PBEsol predicts that PtTiNi (space group Imma, No. 74) (at 4.5 GPa) has a density of states within about 0.2 eV of the Fermi level of 0.561 states/eV per atom.
MS-PBEl gives CoMn2Cr (space group Fm-3m, No. 225) (remark: doubtful) a volume of 12.3 Å³ per atom.
PBEsol+DMFT predicts that Ru8Zr (space group I4/mmm, No. 139) has a largest lasting moment of a d shell in the paramagnet of 0.141 μB, a largest instantaneous moment of a d shell of 1.589 μB and a mass enhancement of the quasiparticles of 1.214.
r²SCAN gives Fe3SrBa2O9 (space group P-3m1, No. 164) a volume of 11.9 Å³ per atom.
PBEsol predicts that Sn3ZnN2 (space group P63/mmc) has a density of states within about 0.4 eV of the Fermi level of 0.272 states/eV per atom.
PBEsol gives Hf2CuCeN4 (space group Cmcm, No. 63) (ε_biax = +2.4% in the (001) plane, all other strains zero) a magnetic moment of 0.06 μB per atom.
HSE06+D3 gives β-O (space group R-3m, No. 166) (under biaxial strain of -1% in the (0001) plane) (remark: doubtful) a hole mass (harmonic mean over directions) of 4.782 m_e.
r²SCAN gives SnFeY3 (space group Pm-3m, No. 221) a formation energy of -0.10 eV per atom.
r2SCAN+D4 predicts that C3H6N8 (space group P-1) has a calculated band gap of 4.35 eV.
PBEsol predicts that TiV3Mn4 (space group Pmmm) has a density of states within about 0.4 eV of the Fermi level of 0.585 states/eV per atom, a spin polarisation near the Fermi level of -9.02 % and a largest spin moment on one atom of 0.244 μB.
r²SCAN gives AlW3N4 (space group Fmm2, No. 42) a density of 13.31 g/cm³, a mean distance to the nearest neighbour of 2.120 Å, a lattice constant a of 5.717 Å, a lattice constant b of 11.20 Å, a lattice constant c of 9.884 Å and a mean distance from the Al site to its 6 nearest neighbours of 2.141 Å.
PET-OMAD-S (machine-learned potential) gives Cd2Mg2TeSe3 (space group Cm, No. 8) a volume of 28.7 Å³ per atom.
r2SCAN+D3(BJ) gives Al2Zn2Te5 (space group P-3m1, No. 164) a formation energy of -0.39 eV per atom.
rVV10 gives C4H8N2O2Se (space group P-1, No. 2) (under biaxial strain of +0.5% in the (010) plane) (remark: doubtful) a hole mass (harmonic mean over directions) of 3.586 m_e.
HSE06 gives Ni2ZnLu2 (space group Immm, No. 71) a density of states within about 0.2 eV of the Fermi level of 0.453 states/eV per atom.
r²SCAN gives Ti2SrBaO6 (space group P4/mmm, No. 123) (under biaxial strain of +0.8% in the (001) plane) a volume of 12.5 Å³ per atom.
r²SCAN gives Ni4Ta3 (space group I4/mmm, No. 139) a density of states within about 0.2 eV of the Fermi level of 0.467 states/eV per atom.
LDA gives ordered In0.5Al0.5As (space group P3m1, No. 156) (under biaxial strain of -3% in the (11-20) plane) a lowest optical phonon at the zone centre (negative if imaginary) of 44.05 cm⁻¹.
SevenNet-0 (machine-learned potential) gives Co2Al5 (space group P63/mmc) (+0.8% biaxial strain in the (11-20) plane) an energy relative to the unstrained cell of 0.719 meV/atom and a mean in-plane stress, positive in tension of 1.035 GPa.
PBEsol gives Ag2BiNaCl6 (space group R3, No. 146) (at 6 GPa) an electron effective mass of 0.86 electron masses.
LDA gives CrSeBr (space group C2/m, No. 12) (two-up, one-down spin sequence) a largest spin moment on one atom of 2.789 μB and an energy relative to the parallel start of 66.39 meV per Cr atom.
LDA gives SnCdCu2S2Se2 (space group P1, No. 1) (50% unlike-species pairs, P1 ordering) (remark: doubtful: it includes the strain energy of another functional's geometry) an energy relative to the C2 order of 12.17 meV/atom.
PBEsol gives Al3Ga4N4As3 (space group R3m, No. 160) a volume of 15.4 Å³ per atom.
HLE17 predicts that Pb2BaTl2Te4 (space group C2/m, No. 12) has a hole mass (harmonic mean over directions) of 0.567 m_e.